{"compound": "gas-phase dissociative electron attachment e⁻ + HfCl(OMe) → Hf(OMe) + Cl⁻", "method": "B2GP-PLYP-D3(BJ)//ωB97X-D3(BJ)", "remark": "not checked against measurements; the spin-orbit correction may lower a closed shell slightly too much", "reaction threshold energy from thermochemistry at 0 K [eV]": 1.78}
{"compound": "amorphous Si2N2O functionalized with NH2 at 1.7/nm², OH at 3.4/nm² and NH at 3.4/nm²", "system": "reaction N-H* + AsH3 → N-AsH2* + H2, 1.18 nm² surface unit cell, gas-phase pressure of 10 Pa", "method": "transition-state theory on ωB97M-V//r2SCAN+rVV10", "remark": "r2SCAN+rVV10 missed its lab check on sticking probabilities; its edge-sharing tetrahedra may be unusually reactive; one patch of a glass that a learned potential made; the slab has a lower form; with estimated vibrations", "log10 of the net turnover frequency in s⁻¹ at 150 °C, neglecting competing reactions": -24.6, "log10 of the net turnover frequency in s⁻¹ at 250 °C, neglecting competing reactions": -19.7, "log10 of the net turnover frequency in s⁻¹ at 350 °C, neglecting competing reactions": -16.4, "log10 of the net turnover frequency in s⁻¹ at 450 °C, neglecting competing reactions": -13.9}
{"compound": "BaPd2Sb2", "space_group": "I4/mmm, No. 139", "measured": "a = 4.725, c = 10.772 Å (ThCr2Si2 type)", "method": "DFT (r2SCAN)", "remark": "without dispersion, so weakly bound layers or chains may lie too far apart", "unit-cell edge length a [Å]": 4.743, "length of lattice vector c [Å]": 11.119}
{"compound": "isolated slab of 8 cation layers cleaved from bulk α-Al2O3 (corundum, R-3c) along the (0001) plane", "system": "Miller indices referred to a 4.8 × 4.8 × 13.0 Å cell, 3 H2O adsorbed per 20 Å² surface cell on each side", "method": "r2SCAN on r2SCAN+rVV10 geometries", "remark": "not checked against measurements", "excess energy over the bulk corundum-type α phase (space group R-3c) and isolated H2O at 0 K [meV per cation]": -90.4}
{"compound": "5-atom Mo cluster on hydroxylated monoclinic HfO2(-111), with 2.3 terminal OH and 2.3 bridging OH per nm²", "system": "lowest-energy structure found, unreacted with the surface", "method": "rev-vdW-DF2", "remark": "the same calculation in r2SCAN+rVV10 missed its lab check; rests on an intact structure that is metastable against reacting with the surface", "cluster binding energy per atom vs. separated adatoms on the surface (positive = bound) [eV]": 2.40, "E_(N−1) + E1 − EN (adsorbed clusters and isolated adatom) [eV]": 2.89, "energy per atom relative to the bulk metal [eV]": 2.55, "per-atom atomization energy of the supported cluster, to free atoms and the bare surface [eV]": 4.21, "energy to split into supported clusters of 3 and 2 atoms [eV]": 3.12}
{"compound": "RuAl6", "space_group": "Cmcm", "system": "r2SCAN structure, axes b < a < c", "method": "PBEsol + Boltzmann transport with a constant mean free path", "remark": "not checked against measurements", "transverse orbital magnetoresistance Δρ/ρ at Bλ = 100 T nm (averaged over three axes) [%]": 3.9, "transverse orbital magnetoresistance Δρ/ρ at Bλ = 1000 T nm (averaged over three axes) [%]": 110, "longitudinal orbital magnetoresistance Δρ/ρ at Bℓ = 100 T nm, averaged over three axes [%]": 2.0, "longitudinal orbital magnetoresistance Δρ/ρ at Bℓ = 1000 T nm, averaged over three axes [%]": 21}
{"compound": "amorphous SiO2 bearing 4.1 silicon-bound CH3 groups per square nanometer", "system": "C atom (in a molecule with no bond to the surface; bonded to 3 H and C; one of 3 alike) of intact adsorbed GaEt3, surface concentration Γ = 0.69 nm⁻²", "method": "PBEsol ΔSCF on r2SCAN+rVV10 geometries", "remark": "not checked against measurements; one small patch, and a learned potential made the glass", "C 1s BE shift from TEGa vapor (reference atom: C bonded to 3 H and C) [eV]": -1.22}
{"compound": "amorphous In-Ga-Zn oxide (In:Ga:Zn = 1:2:1)", "system": "O atom (bonded to 2 In and 1 Ga; 2.39 Å from the defect) at interstitial H (charge -1; as a hydroxyl; nearest metals Ga at 2.4 Å, In at 2.5 Å, Ga at 3.0 Å, In at 3.3 Å and Ga at 3.3 Å)", "method": "LAK on r2SCAN geometries", "remark": "such values missed their lab check; a learned potential made the glass; metals trap two of the electrons, and in HSE06 such forms are almost never as stable as charge +1; includes a lasting rearrangement of the glass", "electric quadrupole coupling constant C_Q of the O-17 nucleus [MHz]": 5.40}
{"compound": "thermal ALD of Ru on Ru(0001) from Ru(cymene)(chd), then O3, then H2", "system": "doses: 10 Pa for 2 s then 100 Pa for 10 s then 100 Pa for 10 s, with 5 s purges, chd: 1,3-cyclohexadiene, cymene: p-cymene", "method": "a mean-field microkinetic model on rev-vdW-DF2 (worse than guessing on published processes)", "remark": "this model missed its lab check; the model has no sink for the precursor's carbon, so any that stays limits growth; self-limited growth", "net growth per cycle of ruthenium at a deposition temperature of 200 °C [atoms/nm²]": 1.6, "net growth per cycle of ruthenium at a deposition temperature of 300 °C [atoms/nm²]": 1.6, "net growth per cycle of ruthenium at a deposition temperature of 400 °C [atoms/nm²]": 1.2}
{"compound": "one extra Sb atom in porous carbon-doped silicon oxide (SiCOH) with two methyl groups for each three Si", "system": "charge state 0, averaged over the lowest-energy site in each cell", "method": "r2SCAN+rVV10 on r2SCAN geometries", "remark": "not checked against measurements; the glass is a bond-switching model", "solution energy referenced to bulk Sb [eV]": 2.07, "dissolution energy with respect to a free Sb atom [eV]": -0.72}
{"compound": "amorphous In-Zn oxide (In:Zn = 1:1)", "system": "In atom (bonded to 5 O at 2.06 to 2.21 Å), defect-free, quenched sample 4", "method": "r2SCAN with semicore states", "remark": "such values missed their lab check, which had only other elements; a learned potential made the glass", "¹¹⁵In quadrupolar coupling constant C_Q [MHz]": 221}
{"compound": "substitutional Cl at a site 3.8 Å below the Ir(100) surface", "method": "rev-vdW-DF2", "remark": "the real surface reconstructs, unlike this one", "vertical position of Cl above the clean surface's outermost atoms [Å]": -3.44, "Cl displacement from the ideal lattice site [Å]": 0.52, "distance between Cl and the closest Ir atom [Å]": 2.41, "Bader net atomic charge Q(Cl) [e]": -0.27, "maximum relaxation distance of any host atom [Å]": 0.10}
{"compound": "Si–O bond scission in aqueous Si(OH)F2-OSiH3, a molecular model of SiO2, by H2O with the aid of H2SO4", "system": "explicit solvation by 3 extra waters, 1 molar etchant in preassociated form, associative channel", "method": "ωB97M-V/SMD//B3LYP-D4", "remark": "this method missed its lab check", "electronic energy of the product complex relative to the isolated reactants [kJ mol⁻¹]": -21.9}
{"compound": "the reaction RhO(CH2CHCH2)* → Rh(CH2CHCH2)* + O* on Rh(211)", "method": "rev-vdW-DF2", "remark": "this method missed its lab check", "Ea from the adsorbed reactant [eV]": 0.48}
{"compound": "an isolated pair of neutral P and Tc atoms", "system": "lowest electronic state found, spin-unrestricted", "method": "scalar-relativistic r2SCAN", "S² expectation value at an internuclear distance of 0.2 Å": 2.07, "S² expectation value at an internuclear distance of 0.25 Å": 2.05, "S² expectation value at an internuclear distance of 0.3 Å": 2.04, "S² expectation value at an internuclear distance of 0.35 Å": 6.00, "S² expectation value at an internuclear distance of 0.4 Å": 0.00, "S² expectation value at an internuclear distance of 0.45 Å": 0.00}
{"compound": "As-doped Si (Fd-3m, 2.3×10²⁰ cm⁻³, 0.463 at.% substitutional As)", "system": "periodically repeated neutral dopants, lattice constants fixed at the undoped r2SCAN values, no SOC", "method": "DFT (r2SCAN)", "remark": "the same calculation in HSE06 missed its lab check", "calculated doping-induced change in the separation of the host-like conduction and valence band edges [eV]": -0.010}
{"compound": "the reaction SiI* + H* → HI* + Si* on Mo(321)", "method": "RPBE//rev-vdW-DF2", "remark": "not checked against measurements", "reaction energy for separately adsorbed reactants and products [eV]": 0.54}
{"compound": "SiO2 on Si(001) (model 2)", "system": "Si dangling bond (backed by three Si, a model of the Pb1 centre) near the interface, 1.1 Å into the Si from interface 2, total charge +1, reaction: Si-H + H in a bond of the channel → bare Si + H2", "method": "r2SCAN + transition-state theory with a kT/h prefactor", "remark": "one path at one site in one model; the same calculation in HSE06 missed its lab check", "order of magnitude, log10(k/s⁻¹), of the forward rate with zero-point vibrational energy correction at 125 °C": 2.8, "order of magnitude, log10(k/s⁻¹), of the forward rate with zero-point vibrational energy correction at 400 °C": 7.1, "log10 k_−1 (k_−1 in s⁻¹, reverse step, ZPE-corrected) at 125 °C": 6.7, "log10 k_−1 (k_−1 in s⁻¹, reverse step, ZPE-corrected) at 400 °C": 9.5}
{"compound": "a single Ta adatom on monolayer WS2", "system": "unreacted with the surface", "method": "HSE06+D3(BJ)//r2SCAN+rVV10", "remark": "the same calculation in r2SCAN+rVV10 missed its lab check", "adsorption energy relative to the isolated gas-phase atom (positive = exothermic) [eV]": 2.29}
{"compound": "MgO (magnesia)", "space_group": "Fm-3m, No. 225", "system": "stretched along [111], otherwise unconstrained", "method": "DFT (r2SCAN)", "true stress at 15% elongation [GPa]": 48.1}
{"compound": "reaction Ti(NH3)CpCl2* → Ti(HCl)(NH2)CpCl* on N/Ti-terminated TiN(100)", "method": "harmonic transition-state theory on rev-vdW-DF2", "remark": "this method missed its lab check on barriers; close to its periodic image, so may depend on the cell's size; only an estimate, as no saddle converged", "decadic logarithm of the backward rate coefficient in s⁻¹ at 300 °C": 1.7}
{"compound": "Zr-doped rutile TiO2 (1 Zr replacing Ti in 8 formula units)", "system": "commensurately strained (101) thin film on MoO2, film space group P1, ideal rutile frame, monodomain, mechanically clamped (constant strain), 0 K", "method": "DFT-LDA", "remark": "the same calculation in r2SCAN+rVV10 missed its lab check; for one orientation of the dopants; the cell is polar, so this may be a frozen ferroelectric's response; undoped rutile TiO2 comes out much too soft", "average static permittivity ⟨εs⟩": 168, "static relative permittivity along the film normal": 139, "static εr (E ∥ a)": 141, "static relative permittivity along the b axis": 173, "static εr along c": 191}
{"compound": "amorphous InGaZnO4 of low density (5.53 g/cm³)", "system": "O atom (bonded to 1 In, 1 Ga and 1 Zn; 2.82 Å from the defect) at an O vacancy holding two H (charge 0; as two H on metals; the missing O was bonded to 1 In, 1 Ga and 1 Zn; nearest metals Zn at 2.6 Å, In at 2.6 Å, Ga at 2.7 Å, Zn at 2.9 Å and Zn at 3.2 Å)", "method": "DFT (r2SCAN)", "remark": "such values missed their lab check; a learned potential made the glass", "electric quadrupole coupling constant C_Q of the O-17 nucleus [MHz]": 4.84, "asymmetry parameter of the nuclear quadrupole interaction": 0.43}
{"compound": "hexagonal gallium(III) nitride", "system": "point defect Zn(Ga), charge 0, spin 1/2, about Cs symmetry, nucleus: Ga with 4 N at 1.93 to 1.95 Å, 1.94 Å from the atom with the most spin, mean of 2 alike", "method": "r2SCAN on HSE06 geometries", "e²qQ/h for ⁶⁹Ga [MHz]": 7.00, "Voronoi spin population of the atom [electrons]": -0.003}
{"compound": "Ca5Ir", "space_group": "Pnma, No. 62", "system": "relaxed using the r2SCAN functional, c the shortest axis and b the longest", "method": "PBEsol + Boltzmann transport with a constant mean free path", "remark": "not checked against measurements", "transverse orbital magnetoresistance Δρ/ρ at Bλ = 100 T nm (averaged over three axes) [%]": 6.6, "transverse orbital magnetoresistance Δρ/ρ at Bλ = 1000 T nm (averaged over three axes) [%]": 100, "longitudinal orbital magnetoresistance Δρ/ρ at Bℓ = 100 T nm, averaged over three axes [%]": 4.0, "longitudinal orbital magnetoresistance Δρ/ρ at Bℓ = 1000 T nm, averaged over three axes [%]": 45}
{"compound": "diamond cubic silicon", "space_group": "Fd-3m, No. 227", "system": "Se(Si)-B(Si) complex, charge +1, C3v symmetry, local vibrational mode: the only one, 2-fold degenerate", "method": "HSE06 at r2SCAN's lattice", "harmonic vibrational frequency (64-site supercell) [cm^-1]": 666}
{"compound": "amorphous In-Ga-Zn-O (In:Ga:Zn = 2:3:1)", "system": "Zn atom (bonded to 5 O; 3.43 Å from the defect) at interstitial H (charge +1; as a hydroxyl; nearest metals Ga at 2.4 Å, In at 2.4 Å, Zn at 2.5 Å, Ga at 2.6 Å and Ga at 2.9 Å)", "method": "HSE06 on r2SCAN geometries", "remark": "such values missed their lab check; a learned potential made the glass", "⁶⁷Zn C_Q [MHz]": 19.7}
{"compound": "clean tungsten (110) surface", "system": "(cyclopentadienyl)tris(dimethylamido)hafnium adsorbed on a full inhibitor layer of butanoic acid (bound by nPrCOOH → C4H7O* + O* + ½ H2; 4.0 per nm²), less one molecule per cell,, slab cell with a surface area of 1.48 nm²", "method": "optB88-vdW//r2SCAN+rVV10", "remark": "not checked against measurements", "adsorption energy for molecular (undissociated) adsorption, negative if favourable [eV]": -1.57}
{"compound": "NH2/NH-terminated amorphous Si3N4 (4.3 NH2/nm², 4.3 NH/nm²)", "system": "reaction N-H* + HfCp(NMe2)3 → N-Hf(C5H5)(NMe2)2* + HNMe2 (HfCp(NMe2)3 = (cyclopentadienyl)tris(dimethylamido)hafnium) at a full inhibitor layer of butylamine (bound by BuNH2 → C4H11N*; 1.7 per nm²), slab cell with a surface area of 1.16 nm²", "method": "r2SCAN+rVV10", "remark": "an unconfirmed saddle; one patch of a glass that a learned potential made; the slab has a lower form", "transition-state Bader charge of the reacting H atom [e]": 0.48, "transition-state Bader charge of the reacting Hf atom [e]": 2.41}
{"compound": "adsorbed BH3 on the clean (001) surface of C54-TiSi2", "system": "adsorbed without dissociation, 0.64/nm²", "method": "RPBE", "remark": "not checked against measurements; the thin slab distorts; the surface is metastable, as it has a lower form; a bond of the surface opens", "Ead referenced to 0.5 B2H6 [eV]": -0.73}
{"compound": "Hf in place of one Si atom in the top plane of the Ru/Si-terminated CsCl-type RuSi(110) surface", "method": "rev-vdW-DF2", "vertical position of Hf above the clean surface's outermost atoms [Å]": 0.19, "Hf displacement from the ideal lattice site [Å]": 0.19, "distance between Hf and the closest Ru atom [Å]": 2.68, "distance between Hf and the closest Si atom [Å]": 2.89, "Bader net atomic charge Q(Hf) [e]": 1.42, "maximum relaxation distance of any host atom [Å]": 0.16}
{"compound": "gaseous Ge(NH2)⁻", "system": "triplet, anion of: amidogermanium", "method": "B2GP-PLYP-D3(BJ)//ωB97X-D3(BJ)", "remark": "the singlet is spin-contaminated, so the true gap is probably about twice this", "Eel(S = 0) − Eel(S = 1) [eV]": 0.17}